According to HSE06, the (110) surface of ordered Cs0.8K0.2Au [P4/mmm] (11.7 Å film) has an electron affinity χ of 2.21 eV.